First-principles data

[PBEsol (partly with r2SCAN force constants) + T-matrix and Boltzmann transport] 4H-carborundum, H_C center, 4H polytype, H displaced from the quasi-cubic C site, q = +1, without phonon-carrier scattering, orientation-averaged (remark: the same calculation in r2SCAN missed its lab check on dopants that give free carriers; the defect's scattering is probably a little low; rough, as it's largely extrapolated to long waves; from a small supercell, whose images affect the defect strongly; rough, as an atom is too loosely held to be harmonic): phonon thermal conductivity at 300 K and a defect density of 1 × 10²¹ cm⁻³ = 38.9 W/m-K
[r2SCAN + T-matrix and Boltzmann transport] α-aluminum(III) oxide (R-3c, rhombohedral), F_O center, q = +1, defect density 1×10²⁰ cm⁻³, without phonon-carrier scattering, orientational average (remark: this method missed its lab check on dopants that give free carriers; the defect's scattering is probably a little low): κL (300 K, defect IFC perturbation only) = 37.0 W/m-K
[PBEsol (partly with r2SCAN force constants) + T-matrix and Boltzmann transport] aluminium nitride, Mn_Al center, charge q = 0, 2S = 4, n_def = 1×10²⁰ cm⁻³, direction-averaged (remark: the same calculation in r2SCAN missed its lab check; leaves out scattering by the defect's spin or reorientation; sensitive to a small gap between the defect's levels): lattice contribution to thermal conductivity at 300 K including boundary scattering with Lb = 20 nm = 27.4 W/m-K, lattice contribution to thermal conductivity at 300 K including boundary scattering with Lb = 100 nm = 54.1 W/m-K, lattice contribution to thermal conductivity at 300 K including boundary scattering with Lb = 1000 nm = 83.5 W/m-K
[HSE06 (partly with r2SCAN force constants) + T-matrix and Boltzmann transport] ZnInGaO4 (R3m), Li on In's site, ordered model, charge -2, no free-carrier scattering, 1e20 defects/cm³, averaged over directions (remark: the same calculation in r2SCAN missed its lab check on dopants that give free carriers; the defect's scattering is probably a little low; the real, disordered material conducts heat much less well; rough, as an atom is too loosely held to be harmonic): κL (300 K, defect IFC perturbation only) = 18.0 W/m-K